According to MACE-MPA-0 (machine-learned potential), the (100) facet of Pb2 Se3 Sn1 in Cmmm (9.1-Å-thick slab) has a γ_surf of 0.22 J m⁻². According to PBEsol, the (101) facet of Ca1 Pt5 Y4 in P4/mmm (6.8-Å-thick slab) has a DOS within ~0.2 eV of EF of 0.518 states/eV per atom. According to PBEsol+DMFT, wolframite-type ferric vanadate in P2/c (remark: not the ground state) has a largest long-lived d-shell local moment in the paramagnetic state of 4.598 μB and a max. d-shell μ_inst of 4.641 μB. At the r2SCAN level, the (001) facet of alpha-cesium perrhenate (11.0-Å-thick slab) shows an average nearest-neighbor distance of 1.964 Å, a film thickness (nucleus to nucleus) of 9.296 Å and a shortest interatomic contact of 1.737 Å. At the r2SCAN level, Se at the I position (SeI) (next to 1 Bi, 4 I, 4 O and 4 Y) in a sheet of Bi1 I2 O2 Y1 (site fraction 1/8) (remark: doubtful) shows a max. atomic spin moment ms of 0.710 μB. At the r2SCAN level, a neutral Ir-on-Si antisite (IrSi) in Ir1 Si1 Ti1 in Pnma (24 atoms/cell) shows a DOS within ~0.4 eV of EF of 0.577 states/eV per atom. According to LDA, the (110) facet of Mg2 Sr1 Y1 in P4/mmm (5.6-Å-thick slab) has an electron work function of 3.29 eV. At the r2SCAN+SOC level, Zn at the Pd position (ZnPd) (site 3 of 4) in Ge1 Pd9 Ti2 in P4/mmm (site fraction 1/36) shows a DOS within ~0.4 eV of EF of 0.455 states/eV per atom. At the LDA level, the (100) surface of Cd2SeTe in P4/nmm (8.3 Å film) shows a conduction band minimum below the vacuum level of 4.21 eV. At the HSE06 level, the (110) facet of Mg1 Nb1 Pt2 in P4/mmm (8.1-Å-thick slab) shows a DOS within ~0.2 eV of EF of 0.529 states/eV per atom. At the PET-OMat-S (machine-learned potential) level, a neutral Mg monovacancy (VMg) (11-fold site) in Ag4 Ba1 Mg6 in P6̄m2 (vs. pure elements, 33 atoms/cell) shows an E_form of 1.15 eV. According to HSE06, Ge1 Si7 Ti3 V1 in P2 has a DOS within ~0.4 eV of EF of 0.246 states/eV per atom. According to HSE06, the (101) facet of Au1 Ni1 Sn4 in P4/mmm (7.4-Å-thick slab) has a theoretical bandgap energy of 0.00 eV. At the PBEsol level, Cd substituting for Ag (next to 6 Ag, 3 Co and 3 Ni) in Co5Ni3Ag2 in P3m1 (25% Cd) shows a DOS within ~0.4 eV of EF of 1.014 states/eV per atom, a spin polarisation of the electronic states near the Fermi level of -62.62 %, a net spin magnetic moment per cell of 20.64 μB and a max. atomic spin moment ms of 1.760 μB. According to r2SCAN, CaMo6Te6 in P-6 has a unit-cell parameter a of 9.232 Å and a lattice parameter c of 4.590 Å. At the SCAN level, Be1 S2 Zn1 in Pmn2₁ (remark: doubtful: it includes the strain energy of another functional's geometry) shows a ΔEf of -1.09 eV/atom. At the HSE06 level, Al4 Cu1 Pt1 in C2/m shows a DOS within ~0.4 eV of EF of 0.289 states/eV per atom. At the PBEsol0 level, P at the As position (PAs) (site 5 of 6) in Al1 As6 B3 Ga2 in P1 (site fraction 1/24) shows a theoretical largest energy gap near the Fermi level of 1.831 eV and a theoretical energy gap between occupied and unoccupied states of 1.831 eV. According to TM, the (101̄1) facet of vanadium(III) sulfide (V₂S₃) in R3̄c (9.3-Å-thick slab) has an electron work function of 5.20 eV. According to HSE06, the (110) facet of chalcopyrite BeGeAs₂ (11.4-Å-thick slab) has an ionization potential of 5.43 eV. At the HLE16 level, a neutral O monovacancy (VO) (site 4 of 4) in Cd1 O4 Sn3 in P2₁/m (32 atoms/cell) shows a theoretical largest energy gap near the Fermi level of 0.460 eV and a theoretical energy gap between occupied and unoccupied states of 0.460 eV. At the r2SCAN level, the (010) surface of YMoN3 in P21/m (3.6 Å film) shows a conduction band minimum below the vacuum level of 2.72 eV. According to MACE-MPA-0 (machine-learned potential), a neutral K monovacancy (VK) in In1 K2 Na1 P2 in C2/c (vs. pure elements, 24 atoms/cell) has an E_form of 1.02 eV. According to HSE06, As2 Ba1 Ca1 Cd1 in Cmc2₁ has a theoretical largest energy gap near the Fermi level of 1.344 eV and a theoretical energy gap between occupied and unoccupied states of 1.344 eV. At the HSE06 level, Ir at the Al position (IrAl) in FeSi-type PdAl (site fraction 1/16) shows a substitution energy of 3.03 eV. According to optB86b-vdW, a neutral Se-on-P antisite (SeP) in Ga1 P3 Se4 Y8 in R3̄m (32 atoms/cell) has a DOS within ~0.4 eV of EF of 0.330 states/eV per atom. According to PBEsol, the (101̄0) facet of P1 Rh1 Ti1 in P6̄2m (5.4-Å-thick slab) has an average nearest-neighbor distance of 2.409 Å, a film thickness (nucleus to nucleus) of 3.993 Å and a shortest interatomic contact of 2.350 Å. At the r2SCAN level, Ge substituting for Nb in Sr2InNbO6 in P21/c (1 in 4) shows a unit-cell parameter a of 5.714 Å, a cell length b of 5.737 Å, a lattice parameter c of 9.895 Å, a mean dopant-site bond length (CN = 6) of 1.909 Å and a relative change in volume per atom of -1.280 %. According to rVV10, the (0001) surface of Au2Sb in P63/mmc (4.3 Å film) (remark: doubtful: it includes the strain energy of another functional's geometry) has a γ_surf of 1.16 J m⁻². At the PBEsol level, a neutral Al monovacancy (VAl) (site 1 of 3) in ordered Sc₀.₁₂₅Ga₀.₅Al₀.₃₇₅N in Cm (vs. pure elements, 32 atoms/cell) (remark: doubtful: the cell, or its vacuum, may be too small for this result) shows an E_form of 8.29 eV. At the r2SCAN-L level, Cd substituting for In (site 5 of 6) in Au5In6Sb4 in P1 (1 in 12) shows a DOS within ~0.4 eV of EF of 0.372 states/eV per atom. At the LDA level, 1T-palladium diselenide in P3̄m1 (remark: doubtful: it includes the strain energy of another functional's geometry) shows a ΔEf of -0.31 eV/atom.